r2SCAN predicts that the (010) surface of Hf3N4 in P2/c has a surface energy γ of 1.50 J/m^2.
r2SCAN predicts that Zr6O11(010) surface in Pmm2 has a surface energy γ of 1.59 J/m^2.
r²SCAN+rVV10 predicts that Y2CsTe3(0001) surface in P-3m1 has a surface energy γ of 0.44 J/m^2.
r²SCAN+rVV10 predicts that ordered Mg0.5Cd0.5SnAs2(001) surface in I-4 has a surface energy γ of 0.82 J/m^2.
r²SCAN+rVV10 predicts that the (110) surface of K2ZnSe2 in Ibam has a surface energy γ of 0.35 J/m^2.
r2SCAN gives GaYN2(110) surface in Pna2_1 a surface energy γ of 1.44 J/m^2.
r2SCAN predicts that NiVB(131) surface in Cmcm (no spin) has a surface energy γ of 3.01 J/m^2.
r2SCAN gives TiZrC(100) surface in F-43m a surface energy γ of 1.89 J/m^2.
r2SCAN gives AlGd(120) surface in Pbcm a surface energy γ of 1.25 J/m^2.
r2SCAN predicts that the (13-1) surface of Cu2ThTi2O7 in C2/m has a surface energy γ of 0.85 J/m^2.
r2SCAN gives the (01-12) surface of Sc2VRe3 in R-3m a surface energy γ of 2.77 J/m^2.
r2SCAN gives Zn3Li2Na2S5(10-17) surface in R3m a surface energy γ of 0.47 J/m^2.